| Crystal | Case | Method | Remark | Result |
|---|---|---|---|---|
| formation of SiH* and H* from SiH$_{2}$* on the Co/Si-terminated CoSi(100) slab at an initial coverage of 12.8 Si* per nm² | lateral cell area: 1.17 nm² | r²SCAN+rVV10//rev-vdW-DF2 | not checked against measurements; the surface itself rearranges; the layer rearranges into a higher form than its reference, and a lower one may exist; the slab's lower magnetic state isn't used | reaction energy at infinite separation of the adsorbed species 0.45 eV |
| bare β-Ga2O3(010) | reaction Ga* + 3 HCl(g) + 2 NH3(g) → Ga vacancy holding 3 H + GaCl3(NH3)2(g) at a top Ga atom (originally bonded to 3 O), 1.37 nm² cell | HSE06-D3(BJ)//r²SCAN+rVV10 | not checked against measurements; the surface is metastable, as it has a lower form | total reaction energy per atom removed -6.07 eV |